DFT results

Zn6Cd2SeTe7 (Pmm2); PBEsol; conduction-band effective mass: 0.08 m_0
Ni1 O2 (P63mc, hexagonal), freestanding sheet, 4-layer; r2SCAN+D3(BJ); conduction-band effective mass: 0.81 m_0
Ga2 Mg2 S5 (P-3m1, trigonal), freestanding sheet, 2-layer; r2SCAN+D3(BJ); conduction-band effective mass: 0.20 m_0
Cs3 O4 Tc1 (I-42m, tetragonal); r2SCAN; conduction-band effective mass: 1.23 m_0